r²SCAN run on (100) Al5P2AsSb2 surface [Imm2, No. 44], 8.2-Å-thick slab finished: surface energy = 0.7 J m⁻²